## F at an interstitial site in amorphous Ga-Zn oxide (Ga:Zn = 1:5 at. ratio), at a site where it rests at charge -1 as a fluoride ion, with F bonded to Ga at 2.00 Å, Zn at 2.04 Å, Zn at 2.30 Å, Fermi level at the conduction band minimum, against ½F2
HSE06 (relaxed in HSE06) results
remark: a learned potential made the glass; not checked against measurements; one site in one model
formation energy of the defect in the -1 charge state: -3.67 eV

## Ni(CH<sub>2</sub>CHCH<sub>2</sub>)* on Al-terminated NiAl(100)
rev-vdW-DF2 results
remark: this method missed its lab check
formation energy w.r.t. Ni(s) + CH<sub>4</sub>(g) + H<sub>2</sub>(g): 1.16 eV

## interstitial O in amorphous In-Ga-Zn oxide (In:Ga:Zn = 2:1:1), at a site where it rests at charge 0 as a peroxide ion, with O bonded to In at 2.18 Å, Ga at 2.19 Å, In at 2.24 Å, and O bonded to In at 2.11 Å, Fermi level at the conduction band minimum, against ½O2
HSE06 (relaxed in HSE06) results
remark: a learned potential made the glass; not checked against measurements, and a related check on crystals missed; one site in one model; a lower form of another sort isn't counted
formation energy of the defect in the -1 charge state: 0.72 eV

## CH<sub>2</sub> adsorbed on Rh(111) precovered with hexafluoroacetylacetonate at 1.3 per nm², 1.57 nm² cell, hfac: hexafluoroacetylacetonate
r2SCAN+rVV10//rev-vdW-DF2 results
remark: the same calculation in rev-vdW-DF2 missed its lab check on clean surfaces; the slab's lower magnetic state isn't used
formation energy relative to CH<sub>4</sub>(g) and H<sub>2</sub>(g): 0.62 eV

## N on O's site near the interface of amorphous Al2O3 on amorphous InGaZnO4, 1.4 Å into the amorphous Al2O3 from interface 2, at a site bonded to 3 Al, Fermi level at the VBM of amorphous InGaZnO4, against N2 molecules and O2 molecules
r2SCAN results
remark: one site in one model; not checked against measurements
formation energy, charge state +1: 5.61 eV
formation energy, charge state 0: 5.40 eV
formation energy, charge state -1: 6.74 eV

## O-site F in amorphous Ga-Zn mixed oxide ([Ga]:[Zn] = 5:1), at an O site originally bonded to Ga at 1.86 Å, Ga at 1.86 Å, Ga at 1.95 Å, Fermi level at the conduction band minimum, against ½F2 and ½O2
HSE06 results
remark: a learned potential made the glass; not checked against measurements; one site in one model
formation energy of the defect in the +1 charge state: 0.06 eV
formation energy of the defect in the -1 charge state: -0.47 eV

## Si(CH<sub>3</sub>)<sub>2</sub>(CHCH<sub>2</sub>)* on Al/Cu-terminated η2-CuAl(001), Miller indices in the b < c < a setting
rev-vdW-DF2 results
remark: this method missed its lab check
formation energy E<sub>f</sub> with respect to gaseous CH<sub>4</sub>, SiH<sub>4</sub> and H<sub>2</sub>: 1.31 eV

## interstitial oxygen near the 4H-SiC(11-20)/SiO<sub>2</sub> interface, 7.4 Å into the 4H-SiC from interface 2, bonded to 1 C + 1 Si at charge 0, bonded to 4 Si at charge -2, Fermi level at the VBM of 4H-SiC, against O2 molecules
HSE06 results
remark: one site in one model; not checked against measurements
formation energy, charge state 0: 1.03 eV
formation energy, charge state -1: 4.54 eV
formation energy, charge state -2: 6.24 eV

## an O vacancy near the interface of nitrided SiO2 on Si(001), 0.1 Å into the amorphous SiO2 from interface 1, at a site bonded to 2 Si, Fermi level at the VBM of Si, against O2 molecules
r2SCAN results
remark: one site in one model; not checked against measurements
formation energy, charge state 0: 5.09 eV

## O interstitial near the interface between HfO<sub>2</sub>/SiO<sub>2</sub> and Si<sub>0.5</sub>Ge<sub>0.5</sub>(001) strained to Si, 0.8 Å into the amorphous SiO2 from interface 1, the upper (001) face of Si0.5Ge0.5 against SiO2, bonded to 2 Si at charge 0, bonded to 2 Si at charge -2, Fermi level at the VBM of Si0.5Ge0.5, against O2 molecules
HISS results
remark: one site in one model; its rebonding leaves an atom further out short of a bond; not converged with the cell's size; not checked against measurements
formation energy, charge state 0: -2.18 eV
formation energy, charge state -1: -1.51 eV

## CH<sub>3</sub>C(O)CHC(CH<sub>2</sub>)O on Ir(100)
r2SCAN+rVV10//rev-vdW-DF2 results
remark: the same calculation in rev-vdW-DF2 missed its lab check
formation energy E<sub>f</sub> with respect to gaseous CH<sub>4</sub>, H<sub>2</sub>O and H<sub>2</sub>: 3.88 eV

## V_O near the interface of an amorphous Al<sub>2</sub>O<sub>3</sub> layer on bixbyite In<sub>2</sub>O<sub>3</sub>(001), 4.8 Å into the bixbyite In2O3 from interface 2, at a site bonded to 4 In, Fermi level at the VBM of bixbyite In2O3, against O2 molecules
HSE06 results
remark: one site in one model; not checked against measurements
formation energy, charge state 0: 3.86 eV

## a Ga vacancy near the interface of pseudomorphic Al0.5Ga0.5N on GaN(0001), 6.2 Å into the GaN from interface 1, the Ga face, (0001), of GaN against Al0.5Ga0.5N, at a site bonded to 4 N, Fermi level at the VBM of GaN, against α-Ga
HISS results
remark: one site in one model; the defect moves or rebonds away from this site; a hybrid's energy for a metal is a doubtful reference; not checked against measurements
formation energy, charge state +4: 4.42 eV
formation energy, charge state +3: 4.96 eV
formation energy, charge state +2: 6.35 eV

## interstitial O near the a-Al<sub>2</sub>O<sub>3</sub>/a-InGaZn<sub>4</sub>O<sub>7</sub> interface, 5.1 Å into the amorphous Al2O3 from interface 1, bonded to 3 Al at charge 0, bonded to 3 Al at charge -2, Fermi level at the VBM of amorphous InGaZn4O7, against O2 molecules
HSE06 results
remark: one site in one model; not converged with the cell's size; not checked against measurements
formation energy, charge state -2: 5.13 eV

## adsorbed NiCl on the Ni-terminated δ-phase Ni<sub>2</sub>Si(100) slab (lattice parameters b < a < c) with a preadsorbed Si coverage of 13.4 nm⁻², 1.05 nm² cell
r2SCAN+rVV10//rev-vdW-DF2 results
remark: the same calculation in rev-vdW-DF2 missed its lab check on clean surfaces
formation energy w.r.t. Ni(s) + HCl(g) + H<sub>2</sub>(g): -1.19 eV
E<sub>ads</sub> − E<sub>ads</sub>(clean surface), positive if weaker: 0.26 eV

## IrCl adsorbed on the mixed aluminum/iridium-terminated (110) face of IrAl already covered with 4.9 iodine atoms per square nanometer, 1.02 nm² cell
rev-vdW-DF2 results
remark: this method missed its lab check on clean surfaces
formation energy w.r.t. Ir(s) + HCl(g) + H<sub>2</sub>(g): 0.05 eV
E<sub>ads</sub> − E<sub>ads</sub>(clean surface), positive if weaker: -0.08 eV